Calculated properties

Li₂AgPS₄ [No. 121] | HSE06 hybrid DFT (remark: doubtful: it includes the strain energy of another functional's geometry) | E_f: -0.79 eV per atom
InSnF₅ [No. 71] | DFT-LDA (remark: doubtful: it includes the strain energy of another functional's geometry) | E_f: -2.39 eV per atom
BaCuZn₂ [No. 166] | r2SCAN meta-GGA | E_f: -0.17 eV per atom
Y₂PtO₂ [No. 139] | r2SCAN meta-GGA | E_f: -2.85 eV per atom
LaYAgCu [P4mm] | PET-MAD-S 1.6 (machine-learned potential) | E_f: -0.22 eV per atom
Al₂S₂Se [No. 109] | r2SCAN+D4 (remark: doubtful: it includes the strain energy of another functional's geometry) | E_f: -1.20 eV per atom
Mg₄BiSbN₆ [No. 8] | r2SCAN meta-GGA (remark: doubtful: two programs disagree under PBEsol) | E_f: -0.36 eV per atom
AuInAg₂ [No. 123] | r2SCAN meta-GGA | E_f: -0.03 eV per atom
Zr2AuCu [Cmmm] | rev-vdW-DF2 (remark: doubtful: it includes the strain energy of another functional's geometry) | E_f: -0.32 eV per atom
Hg2Cd2S3Te [R3m] | PET-OMat-S (machine-learned potential) | E_f: -0.36 eV per atom
TiReSn₂S₈ [No. 12] | DFT-LDA | E_f: -0.76 eV per atom
Y₃Ni₂Ag [No. 123] | DFT-LDA (remark: doubtful: it includes the strain energy of another functional's geometry) | E_f: -0.34 eV per atom
Mg₂Al₂S₃Te₂ [No. 164] | MACE-MPA-0+D3(BJ) (machine-learned potential) | E_f: -1.05 eV per atom
Mg₄Zn₂GeO₈ [No. 139] | DFT-LDA (remark: doubtful: it includes the strain energy of another functional's geometry) | E_f: -2.54 eV per atom
GaIn₄N₅ [No. 87] | DFT-LDA (remark: doubtful: it includes the strain energy of another functional's geometry) | E_f: -0.04 eV per atom
Zn8SeTe7 [P-4m2] | PBEsol+D3(BJ) | E_f: -0.34 eV per atom
In₂Al₄P₃As₃ [No. 156] | PET-OMAD-S (machine-learned potential) | E_f: -0.37 eV per atom
SrMgAl₂Ge₂ [No. 164] | r2SCAN meta-GGA | E_f: -0.30 eV per atom
CsAlTe₂ [No. 15] | GAM (remark: doubtful: it includes the strain energy of another functional's geometry) | E_f: -0.50 eV per atom
SrGaAlS₄ [No. 125] | MS-PBEl | E_f: -1.35 eV per atom
MgZrCd [P4/nmm] | PET-OMat-S (machine-learned potential) | E_f: -0.11 eV per atom
TaMoRuPt [No. 40] | HSE06 hybrid DFT | E_f: -0.22 eV per atom
Ag₃Sn₄ [No. 166] | r2SCAN meta-GGA | E_f: 0.11 eV per atom
CaThI₄Br₂ [No. 5] | rev-vdW-DF2 (remark: doubtful: it includes the strain energy of another functional's geometry) | E_f: -1.81 eV per atom